Simulation summary

| Crystal | Symmetry | Case | expt. | Method | Remark | Theoretical Eg (direct) [eV] |
|---|---|---|---|---|---|---|
| HfTiN2S | No. 107 | - | - | PBEsol | - | 0.606 |
| BaBi2ZrO6 | No. 148 | under an applied pressure of 3 GPa | - | HSE06 | - | 3.946 |
| rhombohedral Bi2Te3 | - | uniaxial strain ∥ [11-20]: +3% | unstrained Bi2Te3 (R-3m): smallest direct gap 0.18 eV | LDA | doubtful: the gap is so narrow that the bands may be crossed or inverted | 0.031 |
| AgCuHgSnTe4 | No. 82 | under an applied pressure of 4 GPa | - | HSE06 | - | 0.476 |
| AlCl3 | R-3 | at 6 GPa | - | HSE06+D3 | - | 6.992 |
| CdZn6S7 | No. 160 | - | - | HISS | - | 3.315 |
| ZnGePAs | No. 160 | under an applied pressure of 2 GPa | - | HISS | doubtful | 0.240 |
| In3AlN4 | No. 160 | - | - | GW (G0W0@r²SCAN) | - | 0.715 |
| GeSb4STe6 | No. 164 | - | - | TPSSh | - | 0.509 |
| Cs3RbTe2 | P-4m2 | - | - | RS-DDH+SOC | - | 3.339 |
| Rb2MgGeTe4 | I-42m | - | - | HSE06 | - | 1.745 |
| Hg3STe2 | No. 5 | - | - | r²SCAN0+SOC | - | 2.188 |
| Ba2AgCuTe2F2 | No. 115 | under an applied pressure of 1 GPa | - | M06-2X | - | 5.132 |
| Al5NP3As | No. 44 | - | - | HSE06 | - | 1.934 |
| ZnSiO3 | No. 72 | - | - | r²SCAN+D3(BJ) | - | 4.184 |
| Y2TeSeH2 | No. 187 | - | - | r2SCAN | - | 2.059 |
| CuInGeS4 | No. 82 | ε_biax = +1% in the (100) plane | - | mBJ | - | 1.726 |
| CaB2TiO6 | R-3c | on the lattice of CaB2HfO6 | - | r²SCAN+rVV10 | - | 3.464 |
| ScInF6 | No. 225 | - | - | GW (G0W0@HSE06) | - | 10.63 |
| Ca4Zr3PbO12 | No. 229 | - | - | r²SCANh | - | 4.435 |
| La6MoO12 | No. 148 | - | - | M06-SX | - | 4.438 |
| K2NaP | No. 216 | - | - | HSE06 | - | 1.584 |
| Cs2ZnO2 | No. 72 | - | - | DD-RSH-CAM | - | 5.058 |
| Pb4SSe2Te | No. 160 | - | - | optB86b-vdW | - | 0.489 |